formula, space group, system, method, remark, result
niobium disilicide (NbSi₂), P6₂22, "Ni diffusion by exchange with a vacancy, on Si's site, paired with a vacancy of Si, rich limits set by the pure elements or spontaneous vacancies, ignoring other compounds", PBEsol on r²SCAN geometries, the same calculation in r2SCAN missed its lab check; diffusion in real samples may be far faster, activation energy of diffusion with equilibrium vacancies (Nb-rich) 2.63 eV; activation energy of diffusion with equilibrium vacancies (Si-rich) 3.62 eV
zirconium disilicide (ZrSi₂), Cmcm, "Hf diffusion by exchange with a vacancy, on Zr's site, paired with a vacancy of Zr, axes c < a < b, rich limits set by the pure elements or spontaneous vacancies, ignoring other compounds", optB86b-vdW on r²SCAN geometries, the same calculation in r2SCAN missed its lab check; diffusion in real samples may be far faster, activation energy of diffusion with equilibrium vacancies (Zr-rich) 8.67 eV; activation energy of diffusion with equilibrium vacancies (Si-rich) 6.66 eV
Zr, P63/mmc, "Mg migration by the vacancy mechanism, on Zr's site, paired with a vacancy of Zr", r2SCAN meta-GGA, this method missed its lab check on differences between solutes, activation energy of diffusion with equilibrium vacancies 3.08 eV; activation energy of diffusion at a fixed vacancy concentration 0.79 eV
scandium trialuminide (Al₃Sc), Pm-3m, "Re diffusion by exchange with a vacancy, on Al's site, paired with a vacancy of Al, rich limits set by the pure elements or spontaneous vacancies, ignoring other compounds", optB86b-vdW on r²SCAN geometries, the same calculation in r2SCAN missed its lab check; diffusion in real samples may be far faster, activation energy of diffusion with equilibrium vacancies (Al-rich) 3.70 eV; activation energy of diffusion with equilibrium vacancies (Sc-rich) 3.06 eV